r2SCAN+SOC gives a substitutional zirconium impurity at the hafnium site (site 2 of 3) in Hf3Ti4C2N5 (space group R3m) (11.1% Zr) a DOS near EF (about ±0.4 eV) of 0.328 states/eV per atom. DFT-PBEsol predicts that a neutral missing tantalum atom in a sheet of TaPdNiTe3 (36-atom cell) has a DOS near EF (about ±0.4 eV) of 0.595 states/eV per atom. r2SCAN+rVV10 gives neutral antisite chromium on the manganese sublattice (site 1 of 3) in Mn4CrO8 (space group C2/m) (26-atom cell) (remark: not the ground state) a DOS near EF (about ±0.4 eV) of 0.146 states/eV per atom, a spin polarisation in the vicinity of the Fermi level of -4.54 %, a net μ_spin per cell of 34.96 μ_B and a largest local spin magnetic moment μ_spin of 4.286 μ_B. DFT-HSE06 predicts that a neutral La vacancy (site 3 of 5) in La12Y3In (space group P4/mmm) (32-atom cell) (remark: doubtful: the cells may differ in a second way, such as a distortion that only some of them made, so their differences needn't come from the stated change) has a DOS near EF (about ±0.4 eV) of 1.036 states/eV per atom. r2SCAN+rVV10 predicts that a substitutional manganese impurity at the scandium site (12-fold site) in Sc6MoAs2 (space group P-62m) (1 in 18) has a DOS near EF (about ±0.4 eV) of 0.628 states/eV per atom, a spin polarisation in the vicinity of the Fermi level of -0.45 %, a net μ_spin per cell of 4.318 μ_B and a largest local spin magnetic moment μ_spin of 4.006 μ_B. DFT-HSE06 gives W3MoCu2Al10 (space group P4/mmm) a DOS near EF (about ±0.4 eV) of 0.078 states/eV per atom. DFT-PBEsol predicts that a substitutional arsenic impurity at the tin site in Ti2SnN (space group P63/mmc) (1 in 8) has a DOS near EF (about ±0.4 eV) of 0.651 states/eV per atom. vdW-DF predicts that TaNb2WSe8 (space group Imm2) (remark: doubtful: the cell's symmetry or starting geometry may have kept it from a lower structure) has a DOS near EF (about ±0.4 eV) of 0.609 states/eV per atom. DFT-HSE06 gives a neutral missing palladium atom (site 1 of 2) in PtPd3Se8 (space group C2/m) (36-atom cell) a DOS near EF (about ±0.4 eV) of 0.258 states/eV per atom. DFT-HSE06 predicts that a substitutional tin impurity at the aluminum site in Ca2Ni3AlSi4 (space group P-4m2) (1 in 4) has a DOS near EF (about ±0.4 eV) of 0.302 states/eV per atom. DFT-PBEsol gives Cu substituting for Au (next to 11 Au and 1 Ti) in TiAu8 (space group I4/mmm) (1 in 24) a DOS near EF (about ±0.4 eV) of 0.681 states/eV per atom. DFT-r2SCAN gives a neutral Si vacancy (next to 1 Co, 3 Ni and 6 Si) in Ti2CoNi2Si10 (space group R-3m) (45-atom cell) a DOS near EF (about ±0.4 eV) of 0.317 states/eV per atom.